At the DFT-HSE06 level, a B_i center in α-quartz silicon(IV) oxide in P3221 (ground-state configuration in each charge state) (remark: a doubtful state; energies and stresses disagree on it; not checked against measurements) shows a ∂(ε(+3/+1) − E_VBM)/∂P of 107 meV/GPa and a d[EC − ε(+3/+1)]/dP of -2 meV/GPa. At the DFT-HSE06 level, a H_i center in rhombohedral lanthanum aluminium oxide (ground-state configuration in each charge state) (remark: rough, as the host's stress is far from linear; not checked against measurements) shows a ∂(ε(+1/-1) − E_VBM)/∂P of 7 meV/GPa and a d[EC − ε(+1/-1)]/dP of -16 meV/GPa.